crystal, space group, theory, result
CsSbCl6, R-3, PET-OMat-S (machine-learned potential), lowest zone-centre optic mode frequency (negative when imaginary) 21.14 cm⁻¹
Pd5Zn2Cu, I4/mmm, r2SCAN, average volume per atom 14 Å³ per atom